crystal  symmetry  system  method  remark  result
Ti19N20  P4/mmm, no. 123  -  r2SCAN meta-GGA  -  mean surface energy of the equilibrium shape 0.55 J/m²; share of the equilibrium shape on its main form of face 74 %; flatness of the equilibrium shape 5.68; elongation of the equilibrium shape 1; sphericity of the equilibrium shape 0.56; formation energy of a 5 nm particle -1.790 eV per atom
Re2RuN  P-6m2  (0001) surface  r2SCAN meta-GGA  -  surface energy 1.26 J/m2
Cs6Cu12ScTi2Mo2ReTe8Se12S4  C2, no. 5  (100) surface plane  r2SCAN meta-GGA  -  surface energy 0.28 J/m2
Hf16N  P-3m1, no. 164  nonmagnetic calculation  r2SCAN meta-GGA  -  formation energy -0.25 eV/atom
Zn7AuTa16O48  C2/m, no. 12  -  r2SCANh  the magnetic order is undecided  magnetic moment 0.01 μB/atom
Ir3Pt19Cu2Si12  P-42m, no. 111  -  r2SCAN meta-GGA  -  shear modulus 71 GPa; Young's modulus 192 GPa
Li2Ba4OF8  P4/mmm  -  r2SCAN meta-GGA  -  density 4.85 g/cm³; energy above competing phases 76 meV/atom; cohesive energy 5.08 eV/atom
Er2NiRhSb2  P-4m2, no. 115  (113) surface plane, nonmagnetic calculation  r2SCAN+rVV10  -  work function 3.84 eV
Tm2Ru2Sn  C2/c, no. 15  -  r2SCAN meta-GGA  -  shear modulus 42 GPa; Young's modulus 112 GPa
BiCu2SbS4  Pmn21, no. 31  -  r2SCAN+D4  -  least principal strain coefficient in a field along the polar axis -0.5 pC/N; largest coupling of a shear thickness vibration 2.2 %; largest transverse coefficient e31,f of a clamped film 0.48 C/m²; largest harvesting figure e31,f²/ε 0.8 GPa
SrV2O6  Pnma, no. 62  -  r2SCAN meta-GGA  -  bulk modulus 84 GPa
HgInPSe  R3m, no. 160  -  r2SCAN+rVV10  -  volume 27.0 Å³/atom
YNi4B  P6/mmm  no spin  r2SCAN meta-GGA  -  density 7.62 g/cm³; cohesive energy 5.28 eV/atom; states at Fermi level 0.376 per eV per atom
SrTeSe2  P-421m  -  r2SCAN+rVV10  -  magnetic moment 0.00 μB/atom
LuNb3O6  R-3, no. 148  -  r2SCAN meta-GGA  -  calculated least direct gap 0.47 eV
Ti2MnAl  Pmma, no. 51  (001) surface plane, nonmagnetic calculation  r2SCAN meta-GGA  -  surface energy 1.91 J/m2